{"compound": "Mo3 Nb2 V4", "space_group": "C2/m", "method": "DFT-r2SCAN", "second-order elastic constant C44 [GPa]": 41.6, "second-order elastic constant C55 [GPa]": 42.5, "second-order elastic constant C66 [GPa]": 81.2, "second-order elastic constant C15 [GPa]": 12.6, "second-order elastic constant C25 [GPa]": 20.9, "second-order elastic constant C35 [GPa]": -32.3}
{"compound": "NdNiIn", "space_group": "P-62m", "method": "DFT-r2SCAN", "second-order elastic constant C11 [GPa]": 116, "second-order elastic constant C12 [GPa]": 61.9, "second-order elastic constant C13 [GPa]": 76.4, "second-order elastic constant C33 [GPa]": 97.2, "second-order elastic constant C44 [GPa]": 45.6}
{"compound": "Ta2Te3", "space_group": "P21/m", "method": "r2SCAN+rVV10", "second-order elastic constant C44 [GPa]": 60.2, "second-order elastic constant C55 [GPa]": 20.8, "second-order elastic constant C66 [GPa]": 19.7, "second-order elastic constant C15 [GPa]": -9.0, "second-order elastic constant C25 [GPa]": -9.9, "second-order elastic constant C35 [GPa]": -25.2}
{"compound": "Ni6 Sc1 Si4", "space_group": "P-6m2", "method": "DFT-r2SCAN", "second-order elastic constant C11 [GPa]": 287, "second-order elastic constant C12 [GPa]": 155, "second-order elastic constant C13 [GPa]": 137, "second-order elastic constant C33 [GPa]": 300, "second-order elastic constant C44 [GPa]": 91.2}
{"compound": "Ca1 Hf1 O3", "space_group": "P4mm", "method": "DFT-r2SCAN", "second-order elastic constant C11 [GPa]": 282, "second-order elastic constant C12 [GPa]": 70.4, "second-order elastic constant C13 [GPa]": 102, "second-order elastic constant C33 [GPa]": 181, "second-order elastic constant C44 [GPa]": 10.7, "second-order elastic constant C66 [GPa]": 81.5}
{"compound": "C4 Ca3 Co1", "space_group": "C2/m", "method": "DFT-r2SCAN", "second-order elastic constant C11 [GPa]": 235, "second-order elastic constant C12 [GPa]": 10.1, "second-order elastic constant C13 [GPa]": 46.8, "second-order elastic constant C22 [GPa]": 134, "second-order elastic constant C23 [GPa]": 49.2, "second-order elastic constant C33 [GPa]": 113}
{"compound": "Ge1 In1 Sn2 Te4", "space_group": "P2/m", "method": "r2SCAN+rVV10", "second-order elastic constant C44 [GPa]": 40.4, "second-order elastic constant C55 [GPa]": 37.3, "second-order elastic constant C66 [GPa]": 28.3, "second-order elastic constant C15 [GPa]": -15.4, "second-order elastic constant C25 [GPa]": 16.8, "second-order elastic constant C35 [GPa]": 0.1}
{"compound": "C8H8O4W", "space_group": "Aea2", "method": "r2SCAN+rVV10", "second-order elastic constant C11 [GPa]": 18.0, "second-order elastic constant C12 [GPa]": 6.3, "second-order elastic constant C13 [GPa]": 3.0, "second-order elastic constant C22 [GPa]": 19.6, "second-order elastic constant C23 [GPa]": 4.4, "second-order elastic constant C33 [GPa]": 25.5}
{"compound": "Co1 Ru1 Sc4", "space_group": "I422", "method": "DFT-r2SCAN", "second-order elastic constant C11 [GPa]": 142, "second-order elastic constant C12 [GPa]": 80.4, "second-order elastic constant C13 [GPa]": 46.3, "second-order elastic constant C33 [GPa]": 165, "second-order elastic constant C44 [GPa]": 8.6, "second-order elastic constant C66 [GPa]": 38.6}
{"compound": "Ti(SO3)2", "space_group": "P21/c", "method": "r2SCAN+U", "second-order elastic constant C11 [GPa]": 124, "second-order elastic constant C12 [GPa]": 46.5, "second-order elastic constant C13 [GPa]": 32.7, "second-order elastic constant C22 [GPa]": 114, "second-order elastic constant C23 [GPa]": 55.2, "second-order elastic constant C33 [GPa]": 65.3}
{"compound": "Al2 Ba2 S5", "space_group": "C2/c", "method": "r2SCAN+rVV10", "second-order elastic constant C44 [GPa]": 20.0, "second-order elastic constant C55 [GPa]": 21.7, "second-order elastic constant C66 [GPa]": 26.6, "second-order elastic constant C15 [GPa]": -9.0, "second-order elastic constant C25 [GPa]": 2.1, "second-order elastic constant C35 [GPa]": -2.3}
{"compound": "Ti2TaS6", "space_group": "C2/m", "method": "r2SCAN+rVV10", "second-order elastic constant C11 [GPa]": 50.1, "second-order elastic constant C12 [GPa]": 20.6, "second-order elastic constant C13 [GPa]": 49.0, "second-order elastic constant C22 [GPa]": 163, "second-order elastic constant C23 [GPa]": 22.4, "second-order elastic constant C33 [GPa]": 76.6}